When Li3MgCd4 (P-4m2, tetragonal) is calculated with PBEsol, the formation energy is -0.25 eV/atom.
We ran r2SCAN on MgHg3Se3Te (Pmm2, orthorhombic) and found that its formation energy is -0.35 eV/atom.
When Sr4MgTe5 (I4/mmm, tetragonal) is calculated with PBEsol, the formation energy is -1.50 eV/atom.
When ReW3Se7Te (P3m1) is calculated with HSE06+D3(BJ), the formation energy is -0.47 eV/atom.
When MoO2 (P21/c) is measured, the formation enthalpy is -142.8 kcal/mol. When molybdenum dioxide (MoO2) (Fm-3m, cubic) is calculated with RPA@r2SCAN, the formation energy is -1.82 eV/atom.
When LiPd2Sb (Fm-3m, cubic) is calculated with PBEsol, the formation energy is -0.62 eV/atom.
When Ni2Pd8Ga (C2/m, monoclinic) (spins ferromagnetic) is calculated with r2SCAN (remark: doubtful: it includes the strain energy of another functional's geometry), the formation energy is -0.16 eV/atom.
When CsBe2I5 (C2, monoclinic) is calculated with SCAN, the formation energy is -1.12 eV/atom.
We ran MACE-MPA-0 (machine-learned potential) on Ga3Ge2 (R-3m, rhombohedral) (remark: doubtful: it relaxed to a cell whose proportions differ from the given one's by over 8%) and found that its formation energy is 0.11 eV/atom.
Experimentally, U3Si (I4/mcm) has a formation enthalpy of -22 kcal/mol (298 K). We ran HSE06 on triuranium silicide (U3Si) (I4/mcm, tetragonal) (remark: doubtful: it includes the strain energy of another functional's geometry) and found that its formation energy is -0.29 eV/atom.
When Mg2Cd3InCu2 (C222, orthorhombic) is calculated with SevenNet-l3i5 (machine-learned potential) (remark: doubtful: it relaxed to a cell whose proportions differ from the given one's by over 8%), the formation energy is -0.02 eV/atom.
When CrCu4 (I4/m, tetragonal) is calculated with PBEsol, the formation energy is 0.20 eV/atom.
When La2Ga2In2O (I4/mmm, tetragonal) is calculated with MACE-MPA-0 (machine-learned potential), the formation energy is -0.90 eV/atom.
When PdAu2In4 (R-3m, rhombohedral) is calculated with optB88-vdW (remark: doubtful: it includes the strain energy of another functional's geometry), the formation energy is -0.27 eV/atom.
We ran PBEsol on InGaBi2 (P3m1, trigonal) and found that its formation energy is 0.09 eV/atom.
We ran RPA@r2SCAN on SrZnSn (P-6m2) and found that its formation energy is -0.55 eV/atom.